Simulation summary

DFT-r2SCAN gives the 12 O atoms (those within 4 Å of the defect) at an O vacancy holding one H (charge +1; as H on metal; the missing O was bonded to 3 Ga; nearest metals Ga at 1.6 Å, Ga at 2.2 Å, Ga at 2.7 Å, Zn at 3.2 Å and Ga at 3.5 Å) in amorphous GaZnO_x (Ga/Zn = 2/1) (remark: not checked against measurements; a learned potential made the glass; without the cell's charged background, about 0.2 eV higher per unit of positive charge) a mean O 1s ΔBE (initial state, same atoms, defective minus defect-free) of -0.08 eV.

DFT-r2SCAN predicts that the 9 O atoms (those within 4 Å of the defect) at an O vacancy (charge 0; the missing O was bonded to 1 Ga and 2 Zn; nearest metals Zn at 1.6 Å, Zn at 1.6 Å, Ga at 1.6 Å, Zn at 3.2 Å and Zn at 3.4 Å) in amorphous GaZnO_x (Ga/Zn = 1/5) (remark: not checked against measurements; a learned potential made the glass) has a mean O 1s ΔBE (initial state, same atoms, defective minus defect-free) of 0.05 eV.

DFT-r2SCAN predicts that the 12 non-hydroxyl O atoms (those within 4 Å of the defect) at interstitial H (charge -1; as a hydroxyl; nearest metals Ga at 2.4 Å, In at 2.7 Å, Ga at 3.0 Å, Ga at 3.3 Å and Ga at 3.4 Å) in amorphous In-Ga-Zn oxide (In:Ga:Zn = 1:4:1) (remark: not checked against measurements; a learned potential made the glass; metals trap two of the electrons, and in HSE06 such forms are almost never as stable as charge +1; includes a lasting rearrangement of the glass; without the cell's charged background, about 0.2 eV higher per unit of positive charge) has a mean O 1s ΔBE (initial state, same atoms, defective minus defect-free) of 0.29 eV.

DFT-r2SCAN predicts that the 12 O atoms (those within 4 Å of the defect) at an O vacancy (charge +2; the missing O was bonded to 2 Ga and 1 Zn; nearest metals Zn at 2.2 Å, Ga at 2.4 Å, Ga at 2.9 Å, Zn at 3.3 Å and Ga at 3.3 Å) in amorphous GaZnO_x (Ga/Zn = 5/1) (remark: not checked against measurements; a learned potential made the glass; includes a lasting rearrangement of the glass; without the cell's charged background, about 0.2 eV higher per unit of positive charge) has a mean O 1s ΔBE (initial state, same atoms, defective minus defect-free) of 0.19 eV.

DFT-r2SCAN gives the 12 non-hydroxyl O atoms (those within 4 Å of the defect) at interstitial H (charge +1; as a hydroxyl; nearest metals Zn at 2.5 Å, Ga at 2.6 Å, In at 2.6 Å, In at 2.7 Å and In at 2.7 Å) in amorphous In-Ga-Zn oxide (In:Ga:Zn = 2:3:1) (remark: not checked against measurements; a learned potential made the glass; without the cell's charged background, about 0.2 eV higher per unit of positive charge) a mean O 1s ΔBE (initial state, same atoms, defective minus defect-free) of 0.11 eV.

DFT-r2SCAN gives the 91 O atoms in amorphous phase of In-Ga-Zn-O with 2:1:2 cation stoichiometry (quenched sample no. 6, free of defects) (remark: not checked against measurements; a learned potential made the glass) an initial-state O 1s BE shift vs. the overall O mean, averaged over the 3 atoms with 2 Ga and 1 Zn nearest neighbors of 0.02 eV, an initial-state O 1s BE shift vs. the overall O mean, averaged over the 5 atoms with 1 Ga and 2 Zn nearest neighbors of -0.10 eV, an initial-state O 1s BE shift vs. the overall O mean, averaged over the 5 atoms with 2 In and 1 Ga nearest neighbors of -0.01 eV, an average initial-state O 1s binding energy shift of the 5 atoms coordinated by 2 In, 1 Ga and 1 Zn relative to the overall O average of -0.07 eV, an initial-state O 1s BE shift vs. the overall O mean, averaged over the 10 atoms with 2 In and 1 Zn nearest neighbors of -0.45 eV and an initial-state O 1s BE shift vs. the overall O mean, averaged over the 6 atoms with 2 In and 2 Zn nearest neighbors of 0.02 eV.

DFT-r2SCAN gives the 12 non-hydroxyl O atoms (those within 4 Å of the defect) at interstitial H (charge -1; as a hydroxyl; nearest metals Ga at 2.3 Å, Ga at 2.6 Å, Zn at 2.6 Å, Ga at 2.7 Å and In at 2.9 Å) in amorphous In-Ga-Zn oxide (In:Ga:Zn = 3:2:1) (remark: not checked against measurements; a learned potential made the glass; it may ionize in a larger cell; metals trap two of the electrons, and in HSE06 such forms are almost never as stable as charge +1; without the cell's charged background, about 0.2 eV higher per unit of positive charge) a mean O 1s ΔBE (initial state, same atoms, defective minus defect-free) of -0.05 eV.

DFT-r2SCAN predicts that the 11 O atoms (those within 4 Å of the defect) at interstitial H (charge -1; as H on metal; nearest metals In at 1.9 Å, In at 2.0 Å, In at 3.0 Å, Zn at 3.5 Å and Zn at 3.6 Å) in amorphous phase of In-Ga-Zn-O with 2:1:3 cation stoichiometry (remark: not checked against measurements; a learned potential made the glass; usually not the lowest form at this charge; includes a lasting rearrangement of the glass; without the cell's charged background, about 0.2 eV higher per unit of positive charge) has a mean O 1s ΔBE (initial state, same atoms, defective minus defect-free) of -0.02 eV.

DFT-r2SCAN gives the 13 O atoms (those within 4 Å of the defect) at an O vacancy holding one H (charge +1; as H on metal; the missing O was bonded to 3 Ga; nearest metals Ga at 1.9 Å, Ga at 1.9 Å, Ga at 2.2 Å, Ga at 3.2 Å and Ga at 3.4 Å) in am-Ga2O3 (remark: not checked against measurements; a learned potential made the glass; without the cell's charged background, about 0.2 eV higher per unit of positive charge) a mean O 1s ΔBE (initial state, same atoms, defective minus defect-free) of 0.22 eV.